DFT results

r2SCAN+rVV10 run on Cu(100) [Fm-3m]/Sr3Ti2O7(001) [I4/mmm] junction finished: shortest distance across = 2.00 Å, interface dipole = 2.48 eV
r2SCAN+rVV10 with HSE06 band edges run on film of SiGe(110) [F-43m] on CsO(011) [Immm] finished: valence offset (film less substrate) = 0.705 eV, conduction offset (film less substrate) = -1.51 eV
r2SCAN+rVV10 run on Ca(111)/TiN(110) (rock salt type) interface finished: work of separation = 2.69 J/m², work of adhesion (at most twice the metal's surface energy) = 1.12 J/m², contact angle = 0 degrees, spacing = 1.83 Å
r2SCAN+rVV10 with HSE06 band edges run on Fm-3m BaTe(100) on Fd-3m Si(100), fit 3 finished: valence offset (film less substrate) = -1.12 eV, conduction offset (film less substrate) = -0.195 eV
r2SCAN+rVV10 run on Pm-3m AuZn(110) on Fm-3m BaS(100), fit 2 (remark: this method failed a lab check: work of separation) finished: work of separation = 0.876 J/m²
r2SCAN+rVV10 with HSE06 band edges run on P42/mmc PtS(101) on F-43m InP(110) finished: valence offset (film less substrate) = 0.0847 eV, conduction offset (film less substrate) = 0.269 eV
r2SCAN+rVV10 run on Pd(001)/YF3(010) (β-YF3 type) interface (remark: this method failed a lab check: a work of adhesion's change between two substrates) finished: work of separation = 0.520 J/m², work of adhesion (at most twice the metal's surface energy) = 0.520 J/m², contact angle = 139 degrees
r2SCAN+rVV10 run on BaZrO3(100) [Pm-3m]/HfO2(111) [Fm-3m] junction finished: work of separation = 1.65 J/m², shortest distance across = 2.00 Å, interface dipole = -1.37 eV
r2SCAN+rVV10 with HSE06 band edges run on P2/c ScTaO4(110) on F-43m CdS(110) finished: valence offset (film less substrate) = -1.80 eV, conduction offset (film less substrate) = 1.88 eV
r2SCAN+rVV10 with HSE06 band edges run on PtSe2 monolayer in contact with NiSi2(110) (remark: this method failed a lab check: a barrier's change between two contacts, against spectra) finished: electron barrier = 0.792 eV, hole barrier = 0.949 eV
r2SCAN+rVV10 with HSE06 band edges run on Pd(110) [Fm-3m] on top of BiVO4(010) [Pbcn] (remark: this method failed a lab check: a barrier's change between two metals on one substrate) finished: electron barrier = 0.905 eV, hole barrier = 2.64 eV
r2SCAN+rVV10 with HSE06 band edges run on Ti(10-10) [P63/mmc] on top of CaCO3(10-14) [R-3c], coincidence cell 3 (remark: this method failed a lab check: a barrier's change between two metals on one substrate) finished: electron barrier = 2.02 eV, hole barrier = 5.11 eV
r2SCAN meta-GGA run on ordered Hf0.75Zr0.25O2 [P2] finished: energy of formation = -3.76 eV/atom
r2SCAN+rVV10 with HSE06 band edges run on Bi(0001)/BaO(110) (rock salt type) interface finished: electron barrier = 0.888 eV
r2SCAN+rVV10 run on zinc-blende GeSi [F-43m] finished: energy of formation = 0.01 eV/atom
r2SCAN+rVV10 run on Pm-3m LaPb3(110) on P21/c La2SiO5(100) (remark: this method failed a lab check: work of separation) finished: work of separation = 0.887 J/m²
r2SCAN+rVV10 run on Pm-3m VIr3(110) on Fm-3m Au(111) finished: work of separation = 3.26 J/m², shortest distance across = 2.63 Å, contact potential = -0.427 eV
r2SCAN meta-GGA run on Cu3ScSe3 [R-3] finished: net moment = 0.00 μB/atom
r2SCAN+rVV10 run on SrAg5(0001) [P6/mmm]/Au(111) [Fm-3m] junction finished: work of separation = 2.31 J/m², shortest distance across = 2.82 Å, contact potential = -1.53 eV
r2SCAN+rVV10 run on PbI2 monolayer in contact with Ta(110) (remark: the sheet didn't stay whole) finished: unrelaxed work of separation = 2.24 J/m², spacing = 2.33 Å, work function of the contact = 4.93 eV, change of vacuum level on adding the sheet = -0.551 eV
r2SCAN+rVV10 with HSE06 band edges run on NiSi2(110) [Fm-3m] on top of MoTe2(0001) [P63/mmc] (remark: this method failed a lab check: a barrier's change between two metals on one substrate) finished: electron barrier = 0.560 eV, hole barrier = 0.648 eV
r2SCAN+rVV10 run on Cs2PtC2(11-20) [P-3m1]/ZrO2(100) [Pca21] junction, coincidence cell 2 finished: work of separation = 0.732 J/m², shortest distance across = 2.76 Å, interface dipole = -2.07 eV
r2SCAN+rVV10 run on ZnS(100) [F-43m]/AgCl(100) [Fm-3m] junction finished: work of separation = 0.885 J/m², shortest distance across = 2.54 Å, interface dipole = 0.634 eV
r2SCAN+rVV10 run on MgS(100) [Fm-3m]/4H SiC(11-20) junction finished: work of separation = 2.06 J/m², shortest distance across = 2.15 Å, interface dipole = -2.07 eV